Computed values

DFT (PBEsol) gives the neutral molybdenum vacancy (VMo) in Cr$_{2}$Mo in Fd$\bar{3}$m, no. 227 (calculated in a cell of 24 atoms) a density of states within about 0.4 eV of the Fermi energy of 1.120 states/eV per atom.